{"formula": "Co2NiAl", "sg": "No. 225", "case": "uniaxially strained by -0.8% along [111]", "xc": "MEAM (force field)", "energy relative to the unstrained cell [meV/atom]": 0.862, "uniaxial stress, positive in tension [GPa]": -3.128}